First-principles data

## Al4P2AsSb (Cm)
DFT-HSE06 results
computed electronic band gap: 1.36 eV

## C14 TiFe<sub>2</sub>, [0001] axis strained uniaxially by +3.6%
DFT-r2SCAN results
remark: doubtful
net magnetic moment μ: 1.13 μB/atom

## MgSn<sub>2</sub>Cd<sub>2</sub>S<sub>5</sub> (Imm2, orthorhombic), +1.6% equibiaxial strain in (010), other strain components zero
DFT (LDA) results
mean density of states in a window of roughly ±0.2 eV centred on E<sub>F</sub>: 0.138 states/eV per atom
elastic strain energy: 5.874 meV/atom
mean in-plane stress (negative in compression): 2.718 GPa

## BaSc2Si2O8 (P-3c1)
PW91 results
remark: doubtful: it includes the strain energy of another functional's geometry
enthalpy of formation: -3.16 eV per atom

## LaYPt<sub>4</sub>Si<sub>4</sub> (Cmmm, orthorhombic)
DFT-PBEsol results
average volume per atom: 17.8 Å^3/atom

## SiAs<sub>2</sub>CSe<sub>5</sub> (P3m1, trigonal)
rev-vdW-DF2 results
enthalpy of formation: 0.40 eV per atom

## ordered InSe<sub>0.5</sub>S<sub>0.5</sub> (P-6m2, hexagonal)
GW (G0W0 from PBE) results
computed lowest direct bandgap: 1.109 eV

## NbAsP (Cm, monoclinic), P = 4 GPa
PET-MAD-S 1.6 (machine-learned potential) results
average volume per atom: 16.7 Å^3/atom

## WSTe (P-6m2)
PBE+D3(BJ) results
theoretical density: 9.258 g/cm3
average nearest-neighbor distance: 2.572 Å
a-axis lattice constant: 3.312 Å
lattice parameter c: 12.97 Å
mean bond length between the W site and its 6 nearest neighbours: 2.572 Å

## InGaAl2N4 (Pm)
PBE0@PBE results
computed electronic band gap: 3.39 eV

## NbSe<sub>2</sub>, 2D sheet, +2.4% equibiaxial in-plane strain
DFT-PBEsol results
mean density of states in a window of roughly ±0.2 eV centred on E<sub>F</sub>: 0.911 states/eV per atom
elastic strain energy: 14.14 meV/atom
average in-plane stress (tensile positive): 2.789 N/m

## In<sub>2</sub>B<sub>2</sub>SbP<sub>3</sub> (Fmm2, orthorhombic)
PET-OMat-S (machine-learned potential) results
average volume per atom: 19.9 Å^3/atom

## 1T-HfSe2 (P-3m1), +1.6% uniaxial strain along [11-20]
PBE+D3(BJ) results
average volume per atom: 24.4 Å^3/atom

## HfZrCN (R3m)
DFT-r2SCAN results
mean density of states in a window of roughly ±0.2 eV centred on E<sub>F</sub>: 0.225 states/eV per atom
average band velocity magnitude at E<sub>F</sub>: 8.969 10⁵ m/s

## TlSbPF (R3m, rhombohedral), [1-100] axis strained uniaxially by +1.5%
rev-vdW-DF2 results
average volume per atom: 23.8 Å^3/atom

## Na<sub>2</sub>LiInF<sub>6</sub> (Fm-3m, cubic)
DFT-r2SCAN results
computed electronic band gap: 5.94 eV

## ordered Ge<sub>0.5</sub>Si<sub>2.5</sub>N<sub>4</sub> (Pm, monoclinic)
SevenNet-0 (machine-learned potential) results
average volume per atom: 10.9 Å^3/atom

## Cu2ZnSnSe4 (I-42m), +1.5% biaxial strain in the (100) plane, other dimensions held
DFT-PBE results
frequency of the lowest Γ-point optical mode (negative values denote imaginary frequencies): 59.46 cm⁻¹

## ordered Hf<sub>0.25</sub>Zr<sub>0.25</sub>Ti<sub>0.5</sub>N (Pmmm, orthorhombic)
DFT-r2SCAN results
average volume per atom: 10.8 Å^3/atom

## Mg<sub>7</sub>Mn (Fm-3m, cubic)
DFT-PBE results
remark: not the ground state
net magnetic moment μ: 0.45 μB/atom

## ordered Sc<sub>0.75</sub>In<sub>0.25</sub>N (C2/m, monoclinic), C2/m ordering, 46% unlike pairs
PET-OMat-S (machine-learned potential) results
average volume per atom: 11.9 Å^3/atom

## PbGe<sub>7</sub> (P3m1, trigonal), [1-100] axis strained uniaxially by +3.6%
DFT-PBE results
average volume per atom: 26.6 Å^3/atom

## Mo<sub>2</sub>Ni<sub>3</sub>P (P6<sub>3</sub>/mmc, hexagonal), (10-10) in-plane biaxial strain of -1.5%
DFT-PBEsol results
computed electronic band gap: 0.00 eV

## Ti<sub>3</sub>C<sub>2</sub>F (P-4m2, tetragonal), [100], [001] shear strain component = +2.25%
DFT-PBEsol results
average nearest-neighbor distance: 2.149 Å
shortest C–X distance (X in the first shell): 2.118 Å
longest C bond length in the first coordination shell: 2.203 Å